Calculated properties

| formula | system | method | remark | potential energy of interaction with the atoms 1.3 Å apart [eV] | potential energy of interaction with the atoms 1.4 Å apart [eV] | potential energy of interaction with the atoms 1.5 Å apart [eV] | potential energy of interaction with the atoms 1.8 Å apart [eV] | potential energy of interaction with the atoms 2 Å apart [eV] | potential energy of interaction with the atoms 2.2 Å apart [eV] |
|---|---|---|---|---|---|---|---|---|---|
| an isolated pair of neutral V and In atoms | lowest electronic state found, relative to the separate atoms | scalar-relativistic CCSD(T) | not checked against measurements | 45.61 | 30.54 | 20.51 | 5.828 | 1.961 | 0.153 |